Computed values

- Br6Cs2MgPb (No. 25): DFT (LDA) min. optical phonon freq. at Γ (imag. as negative) -47.34 1/cm
- O3SiZn (No. 31): DFT-PBE min. optical phonon freq. at Γ (imag. as negative) -58.83 1/cm
- AuSSbSe (No. 160): MACE-MPA-0 (machine-learned potential) min. optical phonon freq. at Γ (imag. as negative) 26.75 1/cm
- Ca3Mg2 (No. 127): SevenNet-l3i5 (machine-learned potential) (remark: doubtful: it relaxed to a cell whose proportions differ from the given one's by over 8%) min. optical phonon freq. at Γ (imag. as negative) 67.63 1/cm